Computed values

Calculations on Os2CeSi2 in I4/mmm, tetragonal with PBE yield a bulk modulus of 164 GPa. With r²SCAN, we obtain for LaNi3Sn2 in P6/mmm an energy of formation of -0.29 eV per atom. With r²SCAN+U, we obtain for Fe2OCl2 in Fddd, orthorhombic a largest altermagnetic splitting of 0.28 eV, a mean altermagnetic splitting of 0.061 eV and a lead of the best altermagnetic order over the best other of 8.5 meV per magnetic atom. Calculations on Cu2B6S3 in F4_132, cubic (no spin) with r²SCANh yield a volume of 12.3 Å³ per atom. Calculations on Pt3IrGd2 in R-3m, rhombohedral with r²SCAN yield an energy of formation of -1.04 eV per atom. With r²SCAN, we obtain for CuKF4 in P-62m, hexagonal a density of 3.46 g/cm³, an energy above competing phases of 11 meV/atom and a cohesive energy of 3.57 eV/atom. With r²SCAN+rVV10, we obtain for strontium iodide in C2/m, monoclinic a net moment of 0.00 μB per atom. With r²SCAN, we obtain for Rh7Fe3 in Cmmm, orthorhombic a density of 10.99 g/cm³, a cohesive energy of 5.31 eV/atom and a states at Fermi level of 0.906 per eV per atom. Calculations on BaRu2Si2 in I4/mmm with r²SCAN yield a density of 6.35 g/cm³, a cohesive energy of 5.48 eV/atom and a states at Fermi level of 0.33 per eV per atom. With r²SCAN, we obtain for RhTiP in Pnma, orthorhombic a volume of 13.7 Å³ per atom. Calculations on Mo5Cs3S10F3 in P-1, triclinic with r²SCAN+rVV10 yield a net moment of 0.00 μB per atom. Calculations on magnesium tellurite in P1, triclinic with r²SCAN+rVV10 yield a density of 4.38 g/cm³ and a cohesive energy of 4.45 eV/atom. Calculations on CoTcCl6 in C2/c with r²SCAN+U yield a density of 3.09 g/cm³ and an energy above competing phases of -24 meV/atom. Calculations on ZrLuCl7 in C2/m, monoclinic with PBE yield a density of 2.72 g/cm³, an energy above competing phases of 4 meV/atom and a cohesive energy of 4.31 eV/atom. With HSE06, we obtain for chalcopyrite zinc tin phosphide in I-42d, tetragonal a computed band gap of 1.68 eV. Measurements on it find a band gap of 1.45 eV (chalcopyrite). Calculations on LiCoIn2 in Fm-3m with r²SCAN yield a density of 7.57 g/cm³, an energy above competing phases of 135 meV/atom, a cohesive energy of 2.84 eV/atom and a states at Fermi level of 0.51 per eV per atom.